Computed values

Task: estimate the r2SCAN meta-GGA result for Na8MnO (P-3m1).
Answer: ρ_calc 1.39 g/cm^3, ΔE vs. competing phases 76 meV/atom, atomization energy per atom 1.82 eV atom⁻¹ and DOS at EF 0.37 per eV per atom

Task: estimate the r2SCAN meta-GGA result for KZnVO4 (Cc, monoclinic).
Answer: ρ_calc 3.23 g/cm^3 and atomization energy per atom 4.93 eV atom⁻¹

Q: What does r2SCAN meta-GGA give for TlAgV2O6 (C2/c)?
A: The ρ_calc is 5.45 g/cm^3, the ΔE vs. competing phases is -12 meV/atom and the atomization energy per atom is 5.13 eV atom⁻¹.

Q: What does r²SCAN+rVV10 give for ordered LiBr0.5Cl0.5 (I-42d, tetragonal)?
A: The ρ_calc is 2.42 g/cm^3 and the atomization energy per atom is 3.42 eV atom⁻¹.

Q: What does r²SCAN+rVV10 give for Y2Te3 (P21/m)?
A: The ρ_calc is 5.38 g/cm^3 and the atomization energy per atom is 4.86 eV atom⁻¹.

Task: estimate the r2SCAN meta-GGA result for LaScNiP2 (P6_3mc, hexagonal).
Answer: ρ_calc 5.31 g/cm^3, ΔE vs. competing phases 7 meV/atom, atomization energy per atom 5.37 eV atom⁻¹ and DOS at EF 0.03 per eV per atom

Task: estimate the r2SCAN meta-GGA result for Rb2KIrO6 (Fm-3m, cubic).
Answer: ρ_calc 4.79 g/cm^3 and atomization energy per atom 3.76 eV atom⁻¹

Q: What does r2SCAN meta-GGA give for NiPt2In6 (I4/mmm)?
A: The ρ_calc is 9.93 g/cm^3, the ΔE vs. competing phases is 7 meV/atom, the atomization energy per atom is 3.84 eV atom⁻¹ and the DOS at EF is 0.39 per eV per atom.

Task: estimate the DFT (PBE) result for TaMoN2 (P63/mmc).
Answer: ρ_calc 12.03 g/cm^3, ΔE vs. competing phases 31 meV/atom, atomization energy per atom 7.00 eV atom⁻¹ and DOS at EF 0.29 per eV per atom

Q: What does r2SCAN meta-GGA give for Li3ScO3 (P6_3/mcm, hexagonal)?
A: The ρ_calc is 2.38 g/cm^3 and the atomization energy per atom is 4.99 eV atom⁻¹.

Q: What does r2SCAN meta-GGA give for Li2SiF6 (lithium silicofluoride) (R3, rhombohedral)?
A: The ρ_calc is 2.89 g/cm^3, the ΔE vs. competing phases is 32 meV/atom and the atomization energy per atom is 4.81 eV atom⁻¹.
Experiment gives Li2SiF6 (trigonal, P321) a density of 2.914 g/cm³ (X-ray density).

Task: estimate the DFT (PBE) result for Cs3NdTe3 (C2/m, monoclinic) (non-spin-polarized).
Answer: ρ_calc 3.85 g/cm^3